{"formula": "Ge4 Si5 Sn1", "sg": "Imm2", "xc": "PET-OMat-S (machine-learned potential)", "volume per atom [A^3/atom]": 23}
{"formula": "Bi1 Cu1 O2", "sg": "P21/m", "xc": "PBE0", "calculated minimum vertical band gap [eV]": 2.915}
{"formula": "Mn1 Ni4 Pd3", "sg": "I4/mmm", "xc": "DFT (PBEsol)", "magnetic moment [μB per atom]": 0.9}
{"formula": "Pb3 Se2 Sn3 Te4", "sg": "Cm", "xc": "rev-vdW-DF2", "ΔHf [eV per atom]": -0.4}
{"formula": "C10H6Cl2N2S2", "sg": "P-1", "case": "at 1 GPa", "xc": "optB88-vdW", "conduction-band effective mass [mₑ]": 0.96}
{"formula": "rhombohedral Bi", "sg": "R-3m", "xc": "PBEsol+D3(BJ)", "calculated band gap [eV]": 0.0, "experimental value": "smallest direct gap = 0.01 eV (0 K, L-point gap of a semimetal, indirect band overlap)"}
{"formula": "Co1 Cu4 S7 Si2", "sg": "C2", "xc": "DFT (r2SCAN)", "remark": "not the ground state", "volume per atom [A^3/atom]": 17}
{"formula": "H6 Li2 Pt1", "sg": "Fm-3m", "xc": "rSCAN", "calculated minimum vertical band gap [eV]": 4.858}
{"formula": "Au1 La1 Pb1", "sg": "P63mc", "case": "[1-100]–[0001] shear strain: +2.25%", "xc": "MACE-MPA-0 (machine-learned potential)", "remark": "without LO-TO splitting", "ω_max(Γ) [cm-1]": 122}
{"formula": "Al1 In1 La2 O6", "sg": "R-3", "xc": "hybrid DFT (HSE06)", "calculated band gap [eV]": 5.9}
{"formula": "Al7 As2 Sb5", "sg": "R3m", "case": "-1% (0001) biaxial strain", "xc": "DFT (PBEsol)", "conduction-band effective mass [mₑ]": 0.18}
{"formula": "C6 Si2 Ti1 V3", "sg": "P3m1", "xc": "DFT (r2SCAN)", "ΔHf [eV per atom]": -0.1}